Computed values

crystal  space group  case  method  surface energy [J/m²]
V2CP MAX phase  P63/mmc  (10-11) surface  r2SCAN  2.10